DFT results

formula & space group & functional & reflectance (450 nm) [%] & reflectance (550 nm) [%] & reflectance (633 nm) [%] & reflectance (650 nm) [%] \\
\hline
BaSrPt4Sn2 & P-6m2 & r2SCAN & 38 & 52 & 61 & 63 \\